Calculated properties

Task: estimate the LDA on r2SCAN+rVV10 geometries result for a polar Pca2_1 HfO2(001) slab between the (110) faces of two molybdenum electrodes shorted together (8 cation planes thick, bcc Mo strained to fit the film, abrupt single-domain model, polarization counted from cubic fluorite, with 1/2 O added for each outermost cation at its top interface, at the top electrode) (remark: the same calculation in r2SCAN+rVV10 missed its lab check; includes any change in the interface's bonding).
Answer: change in the interfacial barrier EC − EF on ferroelectric switching (P away from minus toward the electrode) 0.05 eV

Q: What does PBEsol ΔSCF on r2SCAN+rVV10 geometries give for a surface N atom (bonded to 3 Ti, and to Zr of the adsorbate; level with the adsorbate-free surface's top heavy atom) beside the adsorbed product of the step N-H* + ZrCl4 → N-ZrCl3* + HCl on TiN(111) with a complete NH monolayer at the would-be N positions (coverage 1.08 × 10¹⁴ cm⁻²) (remark: its lab check passed, but had no case like this; an idealized termination; the product may have lower forms)?
A: The N 1s BE (vs. EF, one-point calibration to experiment) is 396.23 eV and the N 1s CLS relative to the substrate component is -1.21 eV.

Q: What does LAK on r2SCAN geometries give for an O atom (bonded to 2 Ga and 1 Zn; 2.88 Å from the defect) at an O vacancy with one H 3.4 Å away (charge +1; as H on metal; the missing O was bonded to 2 Ga and 1 Zn; the metals nearest to the vacant site are Ga at 1.7 Å, Ga at 2.0 Å, Zn at 2.1 Å, Ga at 3.3 Å and Zn at 3.4 Å) in amorphous GaZnO_x (Ga/Zn = 2/1) (remark: such values missed their lab check; a learned potential made the glass)?
A: The ¹⁷O quadrupolar coupling constant C_Q is 4.31 MHz.

Q: What does transition-state theory on rev-vdW-DF2//r2SCAN+rVV10 give for the etch step (*O)3SiF + CF2(g) → (*O)2SiF-CF2-*O (CF2 inserting into the Si-O back bond) on a-SiO2 with 4.1 surface OH sites per nm² (site Si initially bonded to F (1.58 Å), O (1.60 Å), O (1.61 Å) and O (1.63 Å), breaking the 1.60 Å bond, 1.45 nm² cell) (remark: r2SCAN+rVV10 missed its lab check on barriers; one patch of a glass that a learned potential made; one site of one small amorphous model; the reference surface relaxed to a lower form; the surface is metastable, as it has a lower form)?
A: The decadic logarithm of the barrier-crossing frequency per vacant site in s⁻¹ from the gas at 1 Torr and 25 °C is -6.8, the decadic logarithm of the barrier-crossing frequency per vacant site in s⁻¹ from the gas at 1 Torr and 250 °C is -3.6, the decadic logarithm of the barrier-crossing frequency per vacant site in s⁻¹ from the gas at 1 Torr and 600 °C is -1.8 and the log10 of the rate constant in s⁻¹ for reaction from the adsorbed state at 25 °C is 2.2.

Q: What does DD-r2SCAN give for Os replacing Zn in ZnO (zinc oxide) (total spin moment of 2 μB in the +2 charge state and 3 μB in the +1 charge state, with a metastable structure in the +2 charge state) (remark: a lower electronic state was found; the spin is unsure; such values missed their lab check)?
A: The ΔE_rel at q = +2, initial geometry q = +1 is 1.22 eV, the S (q = +2, from the q = +1 geometry) is 51, the effective phonon energy at charge +2, +2/+1 configuration coordinate is 21 meV, the effective phonon energy at charge +1, +2/+1 configuration coordinate is 23 meV and the emission FWHM at 0 K for hole capture in charge state +1 is 0.40 eV.

Task: estimate the harmonic transition-state theory on RPBE//rev-vdW-DF2 result for the reaction IrH(PF3)4* → Ir(PF3)4* + H* on Ir(111) precovered with 1.9 PF3 per nm² (1.61 nm² cell) (remark: any barrier to entering the layer is left out; no saddle, as the path falls straight to the products; may be too fast, as any rise to the separated fragments isn't counted; further bonds break past the saddle).
Answer: log10 γ (reaction probability per gas-phase collision with the surface, no blocking by the layer, 300 °C) -22.3

Q: What does LC-ωPBE-D3(BJ)/SMD//B3LYP-D4 give for the aqueous oxidation of the Si-Ge bond of SiH2-Ge on an edge of a ten-atom cage cut from silicon and capped with H, as on a (100) face, with Si elsewhere (a cluster model of SiGe) by H2O2 (3 additional explicit water molecules, 1 M etchant, stepwise oxidation) (remark: this method missed its lab check; ωB97M-V's barriers for Ge and SiGe are far above those from measured etch rates)?
A: The ΔG‡ at 25 °C (maximum rise in G from the reactants or any prior minimum) is 130.1 kJ/mol and the log10(k_Eyring/s⁻¹) per bond at 25 °C with 1 mol/L etchant is -10.0.

Q: What does rev-vdW-DF2//r2SCAN+rVV10 give for O3 on GaN(0001) carrying Cl at a 3:4 ratio to the top Ga atoms (coverage 0.95 per nm², reacted: 2 of its O on 1 Ga, Cl came loose from the slab, and in the surface 4 Ga-Cl bonds opened and 2 Ga-Cl bonds formed) (remark: not checked against measurements; the slab has an unscreened polarization field; other products may be lower)?
A: The reactive adsorption energy from the gas (negative if exothermic) is -0.27 eV.

Task: estimate the r²SCAN result for Bi on W's site in amorphous W2C (mean over sites) (remark: a learned potential made the glass).
Answer: q_Bader(Bi) 0.22 e, Bader atomic volume of Bi 19.4 Å3, m_Bi 0 Bohr magnetons and distance between Bi and the closest atom 2.54 angstrom

Q: What does ωB97M-V/SMD//B3LYP-D4 give for SiCN etching in water (cluster Si(CH3)3-NHSiH3, Si-N bond broken by 2 HF) (3 additional explicit water molecules, 1 M preassociated etchant, associative pathway) (remark: this method missed its lab check; in ωB97M-V/SMD it lies below a neighboring minimum, so is no barrier from that side)?
A: The Gibbs free energy of TS2 (Si–N bond cleavage) relative to the separated reactants at 25 °C is 8.6 kJ/mol.

Q: What does PBEsol on HSE06 geometries give for N replacing O complexed with Si replacing Al in theta-alumina in C2/m (charge +1, spin 1/2, on the Al site with 4 O at a mean 1.77 Å and the O site with 3 Al at a mean 1.79 Å, about C1 symmetry, nucleus: Al with 3 O at 1.74 to 1.78 Å and 1 N at 1.86 Å, 1.86 Å from the atom with the most spin) (remark: the isotropic part lacks core polarization)?
A: The isotropic ²⁷Al HFCC is -25.7 MHz and the b(²⁷Al) = (A∥ − A_iso)/2 is -0.60 MHz.

Q: What does binary-encounter-Bethe (BEB) theory on Hartree-Fock orbitals with an ωB97M-V threshold give for gaseous MnCp(CO)(CNMe) (name: carbonyl(cyclopentadienyl)(methyl isocyanide)manganese) (remark: not checked against measurements; a ground state's spin is unsure)?
A: The maximum total electron-impact ionization cross section is 23.0 Å² and the electron energy at the peak of the ionisation cross section is 82 eV.

Task: estimate the r2SCAN+rVV10//rev-vdW-DF2 result for adsorbed cyclic C(CH2)CHCHCHCH on the HfN(100) surface exposing both Hf and N (remark: the same calculation in rev-vdW-DF2 missed its lab check on binding energies).
Answer: adsorption Gibbs free energy ΔG_ads(T, p) at T = 200 °C and p = 10 Pa, harmonic approximation -2.60 eV, adsorption Gibbs free energy ΔG_ads(T, p) at T = 300 °C and p = 10 Pa, harmonic approximation -2.33 eV and adsorption Gibbs free energy ΔG_ads(T, p) at T = 400 °C and p = 10 Pa, harmonic approximation -2.06 eV

Task: estimate the LAK on r2SCAN geometries result for an O atom (bonded to 2 In and 1 Zn; 3.16 Å from the defect) at an O vacancy holding two H (charge 0; as two H on metals; the missing O was bonded to 3 In and 1 Ga; nearest metals Ga at 1.9 Å, In at 2.3 Å, In at 2.4 Å, In at 2.8 Å and Zn at 3.3 Å) in low-density non-crystalline InGaZnO4 (mass density 5.53 g/cm³) (remark: such values missed their lab check; a learned potential made the glass; includes a lasting rearrangement of the glass).
Answer: ¹⁷O quadrupolar coupling constant C_Q 5.00 MHz

Task: estimate the r²SCAN result for a Zn atom (bonded to 4 O; 3.67 Å from the defect) at an O vacancy with one H 4.4 Å away (charge -1; as H on metal; the missing O was bonded to 3 In; the metals nearest to the vacant site are In at 1.5 Å, In at 2.2 Å, Ga at 2.5 Å, In at 2.7 Å and In at 3.5 Å) in amorphous phase of In-Ga-Zn-O with 3:1:2 cation stoichiometry (remark: such values missed their lab check; a learned potential made the glass; it may ionize in a larger cell; metals trap two of the electrons, and in HSE06 such forms are almost never as stable as charge +1; includes a lasting rearrangement of the glass).
Answer: C_Q(⁶⁷Zn) -12.5 MHz and asymmetry parameter η of the electric field gradient tensor 0.87

Q: What does r2SCAN+rVV10 give for a free-standing (101) film of 8 cation layers cut from polar orthorhombic (Pca21) ZrO2 (polar axis c, with 3 × (O replaced by NH) on each face per 37 Å² cell) (remark: not checked against measurements; it may have no barrier to the lower form; only metastable)?
A: The projection of the mid-slab polar displacement onto its bulk direction, normalized by the bulk magnitude is 40 %, the modulus of the in-plane polar displacement uIP (cations relative to anions, slab centre) is 0.121 angstrom and the cation off-centring towards the positive face, measured relative to the anions at the film centre is 0.049 angstrom.

Task: estimate the r2SCAN-D4//ωB97X-D3(BJ) result for the gas-phase silylation Ir(acac)3 + SiH4 → Ir(SiH3)(acac)2 + Hacac (Hacac: acetylacetone (enol), acac: acetylacetonate) (remark: not checked against measurements; part of the path wasn't followed, so the barrier may be higher).
Answer: enthalpy barrier at 298 K with respect to the free reactants on the singlet potential energy surface 65.3 kJ/mol

Q: What does r2SCAN on HSE06 geometries give for Na replacing Mg complexed with a Mg monovacancy in MgO (magnesium oxide) (charge +1, spin 2, about C2v symmetry, nucleus: Mg with 6 O at 2.00 to 2.23 Å, 4.7 Å from the atom with the most spin, mean of 2 alike)?
A: The CQ(²⁵Mg) is 3.43 MHz and the N↑ − N↓ in the atom's Voronoi cell is 0.004 electrons.

Q: What does LDA give for a (100) superlattice of anatase TiO2 and SnO2 (2 and 2 cation planes in turn, stress-free, space group Pmna, the ideal anatase cell's axes) (remark: the same calculation in PBEsol on the r2SCAN+rVV10 structure missed its lab check)?
A: The a-axis high-frequency permittivity ε∞ is 5.03, the ε∞ along b is 4.98 and the ε∞ along c is 5.05.

Q: What does r²SCAN give for a P interstitial in InP (indium phosphide) (charge +1, Cs symmetry, local vibrational mode: the 5th highest of 7 found about its light atoms, mostly of atoms other than the defect's P, in a phonon gap) (remark: its lab check passed, but had no case like this)?
A: The ν_harm is 269 1/cm.

Task: estimate the HISS result for Zn on Ga's site next to a vacancy of Ga in zinc-blende GaAs in F-43m (net spin 1 μB at charge -1 and 0 μB at charge -2) (remark: the same atoms are lower as another defect; the spin is unsure; the pair isn't bound at some charges).
Answer: mass-weighted lattice relaxation ΔQ between the -1 and -2 charge states 3.80 amu^½ Å and largest single-atom relaxation between charge states -1 and -2 0.29 angstrom

Task: estimate the r²SCAN result for an extra Ti atom in porous organosilicate glass (SiCOH) with two methyl groups to three Si (net charge +2, Fermi energy at midgap, cell average over ground-state sites) (remark: not checked against measurements; the glass is a bond-switching model).
Answer: solution energy referenced to bulk Ti 2.35 eV and solution energy relative to a free Ti atom -2.30 eV

Q: What does binary-encounter-Bethe (BEB) theory on G0W0 levels//ωB97X-D3(BJ) give for gaseous Ru(EtCp)(CO) (name: carbonyl(ethylcyclopentadienyl)ruthenium) (remark: not checked against measurements)?
A: The total electron impact ionisation cross-section at 8 eV is 0.369 Å², the total electron impact ionisation cross-section at 10 eV is 1.61 Å², the total electron impact ionisation cross-section at 12 eV is 3.21 Å², the total electron impact ionisation cross-section at 15 eV is 6.25 Å², the total electron impact ionisation cross-section at 20 eV is 12.2 Å² and the total electron impact ionisation cross-section at 30 eV is 20.5 Å².

Task: estimate the ωB97X-D3(BJ) result for a ligand-exchange intermediate for ScCl3(g) + BBr3(g) → ScBrCl2(g) + BBr2Cl(g) (off-pathway species, S = 0, with both reactant-side and product-side bonds).
Answer: length of the Sc–Cl bond that is cleaved in the reaction 2.73 angstrom, Sc–Cl Mayer BO (bond cleaved in the reaction) 0.33, length of the B–Br bond that is cleaved in the reaction 2.08 angstrom, B–Br Mayer BO (bond cleaved in the reaction) 0.91, Sc-Br internuclear distance for the bond formed in going from reactants to products 2.67 angstrom and MBO of the Sc–Br bond that forms in the reaction 0.52